* spinel MgAl2Se4: r2SCAN+rVV10 E_f -1.12 eV per atom
* Bi2Mn2O3S2 (space group I4/mmm): hybrid DFT (HSE06) theoretical VBM–CBM gap 0.81 eV